First-principles data

Compound, Symmetry, System, Functional, Remark, Result
CoPtGeSi, Pmn21, "(100) surface, 7.0 Å film", optB86b-vdW, -, work function 4.91 eV
ordered Cs0.5Rb0.5O, "Imm2, No. 44", "(100) surface plane, 6.3 Å film", GGA-PBEsol, -, theoretical smallest direct gap 0.677 eV
PtNi2CuAl6, "P3m1, No. 156", -, GGA-PBEsol, without LO-TO splitting, highest zone-center phonon 380 cm-1
Ti2Ga, "P6_3/mmc, No. 194", "indium replacing gallium, 1 in 12", GGA-PBEsol, -, density of states within about 0.4 eV of the Fermi level 1.079 states/eV per atom
TiNiGe, "Pnma, No. 62", -, LDA, -, volume 13.1 Å³/atom
MnPdGe, -, "(10-10) film, about 10 Å thick, with Pt for the outermost Pd", LDA, -, magnetic moment 1.14 μB/atom
In3Ga2AlN6, Cm, "Ge substituting for Ga (site 1 of 2), 1 in 6", r²SCAN, -, lattice constant a 12.31 Å; lattice constant b 3.334 Å; lattice constant c 8.037 Å; mean distance from the doped site to its 4 nearest neighbours 1.908 Å; change in volume per atom 0.445 %
ordered Ge0.75Si0.25, "P3m1, No. 156", "(11-20) surface plane, 11.9 Å film, hydrogen-capped", GGA-PBEsol, -, theoretical band gap 0.85 eV